akimotoite (MgSiO3) [R-3], interstitial Mg by r2SCAN with HSE06 band edges (remark: further charges may be stable) → number of unpaired electrons in the +2 charge state 0.00, number of unpaired electrons in the +1 charge state 1
SrBaSi(100) [Pnma, No. 62], Ba termination above Sr by DFT (r2SCAN) (remark: The ionisation energy lies outside the usual range, so it may be wrong) → azimuthally averaged tensile surface stress 1.1 N/m